Within r2SCAN meta-GGA, MnPd₅ in P-62m is found to have a magnetic moment of 0.93 μ_B/atom.
Within HSE06 hybrid DFT, Li₄Fe₃GaO₈ in R-3m is found to have a magnetic moment of 0.94 μ_B/atom.
K₂Cd₃SnAs₄ in Cm was studied in r2SCAN+rVV10, where its magnetic moment equals 0.00 μ_B/atom.
corundum-type Mg4Ta2O9 in P-3c1 was studied in r2SCAN meta-GGA, where its formation energy equals -3.11 eV/atom.
Within r2SCAN meta-GGA, BaSr₂O₃ in Fddd is found to have a formation energy of -2.88 eV/atom.
NbTe₃ in Cmcm was studied in optB86b-vdW, where its ρ equals 7.49 g/cm³, its energy relative to the most stable decomposition products equals 2 meV/atom and its D(EF) equals 0.48 per eV per atom.
Cu₂ZnSiTeSe₃ in Cm was studied in DD-r2SCANH with spin-orbit coupling, where its calculated bandgap energy equals 1.29 eV.
the Ti₂SnO₆(110) surface in C2/m was studied in r2SCAN meta-GGA, where its surface energy σ equals 0.87 J m-2.
Within QSGW with the vertex, ZrGeO4 in I41/a is found to have an Eg (QSGW with vertex corrections) of 7.27 eV and a lowest direct QP bandgap (QSGW incl. vertex correction) of 7.42 eV.
Within PBEsol+DMFT at 600 K with a fixed double counting, orthorhombic MnNiGe in Pnma is found to have a share of the density of states projected onto magnetic ions at the poorer gap edge in dynamical mean-field theory (0 if there is no gap or a wide band sets it) of 0.00 %.
Within r2SCAN meta-GGA, CaMg₂As₂ in P-3m1 is found to have a K0 of 55 GPa.
Within PBEsol+DMFT at 600 K with a fixed double counting, paramagnetic, Co8GeSi2 in Immm is found to have a DMFT bandgap Eg in the PM phase of 0.0 eV, a correlation-induced mass enhancement calculated with DMFT of 4.03, a Sommerfeld coefficient γ per formula unit from DMFT of 278.2 mJ/(mol K²), a largest instantaneous local magnetic moment along one axis from DMFT of 1.80 μB and a max. long-lived local moment mz (DMFT, PM phase) of 1.49 μB.
Within r2SCAN+rVV10, C₄N₄S₃ in P2₁/m is found to have a ρ of 2.10 g/cm³, an energy relative to the most stable decomposition products of 312 meV/atom and an energy of cohesion of 5.09 eV/atom.
Within r2SCAN meta-GGA, LuBi(BO₃)₂ in R-3 is found to have a G of 58 GPa and a Young's modulus of 153 GPa.
Within PET-MAD, in a cluster expansion on structures that the potential relaxed and DFT didn't, Ti2Cu in I4/mmm (pair: Cu Ti) (remark: from a poor fit) is found to have a cluster-expansion antisite content at 1000 K based on a machine-learning force field of 0.4 %.
Ti4CN in P21/c was studied in r2SCAN meta-GGA, where its formation energy equals -1.11 eV/atom.